Calculated properties

LiSi2N3 in Cmc21, (110) surface, 4.6 Å film | PBE+D3(BJ) | ionization potential: 5.35 eV
wurtzite GaAs in P63mc, (10-10) surface, 13.8 Å film | HSE06@PBE | ionization potential: 5.21 eV [experiment: GaAs (F-43m): ionisation energy 5.56 eV]
GeCrTe$_{3}$ in R$\bar{3}$, rhombohedral, free-standing 2D crystal, thickness of 2 layers | HSEsol | ionization potential: 5.39 eV
CuI in P3m1, trigonal, free-standing 2D crystal, thickness of 4 layers | r²SCAN+rVV10 (remark: doubtful) | ionization potential: 4.96 eV [experiment: CuI (F-43m): ionisation energy 6 eV (photoemission threshold)]
Bi$_{2}$Se$_{3}$, neutral vacancy on the Se sublattice (V$_{Se}$) (3-fold site) in a sheet, 35-atom simulation cell | PBE | ionization potential: 5.31 eV
InS, free-standing 2D crystal | PBE+D3 | ionization potential: 5.74 eV
(010)-oriented ordered Hf$_{0.5}$Zr$_{0.5}$O$_{2}$ surface in Pmmn, orthorhombic, 7.1 Å thick film | PBE | ionization potential: 6.01 eV
(11$\bar{2}$0)-oriented TlBiSe$_{2}$ surface in R$\bar{3}$m, rhombohedral, 8.6 Å thick film | PBEsol | ionization potential: 4.76 eV